We ran PBE on cubic Ba2BiTaO6 (space group Fm-3m) (-0.8% biaxial strain in the (001) plane) and found that its crystallographic density D_x is 7.821 g/cm^3, its avg. NN distance r_NN is 2.239 Å, its d_min(Ta–first shell) is 1.992 Å, its longest Ta bond length in the first coordination shell is 2.009 Å and its lattice strain Δd/d_0 of the (001) planes is 0.436 %.
We ran PBEsol on WMoGe2Si2 (space group Cm, no. 8) (-2% biaxial strain parallel to (001)) and found that its average volume per atom is 13.7 Å³/atom.
We ran PBE on CoFe (space group P-6m2, no. 187) (remark: doubtful: a missing or small moment may come from starting with too little spin, or none) and found that its unit cell dimension a is 2.454 Å, its c-axis lattice parameter is 3.919 Å, its crystallographic density D_x is 9.322 g/cm^3 and its avg. NN distance r_NN is 2.418 Å. Experimentally, CoFe (phase not stated) has a density of 8031 kg/m³.
We ran vdW-DF on Sc3GaO6 (space group R3) (remark: doubtful) and found that its directionally averaged hole effective mass (harmonic mean) is 1.605 m_0.
When Sn3C3Si2 (space group P3m1, no. 156) is calculated with PBEsol, the average volume per atom is 16.5 Å³/atom.
When Cu4SnN4 (space group P-43m, no. 215) is calculated with PBEsol, the unit cell dimension a is 4.743 Å, the crystallographic density D_x is 6.675 g/cm^3 and the avg. NN distance r_NN is 2.028 Å.
When KAgTe (space group P4/nmm, no. 129) is calculated with PET-MAD-S 1.6+D3(BJ) (machine-learned potential), the elastic stiffness c44 is 9.55 GPa.
We ran MACE-MPA-0+D3(BJ) (machine-learned potential) on ordered HgSe0.25Te0.75 (space group R3m, no. 160) (+1% axial strain in the [0001] direction) and found that its energy difference ΔE with respect to the unstrained lattice is 0.515 meV/atom and its applied uniaxial stress (σ > 0 for tension) is 0.493 GPa.